DFT results

At the DD-PBE0 on HSE06 geometries level, W on Si's site in 4H-SiC in P63mc (4H polytype, charge +1, spin 1/2, on the quasi-cubic site of Si, about Cs symmetry, nucleus: C with 3 Si at 1.89 to 1.91 Å and 1 W at 2.01 Å, 2.01 Å from the atom with the most spin) shows an isotropic ¹³C hyperfine coupling constant of -15.0 MHz, a dipolar ¹³C hyperfine coupling constant T (A∥ = a<sub>iso</sub> + 2T) of 1.77 MHz and an atomic spin population (Voronoi partitioning) of 0.029 electrons.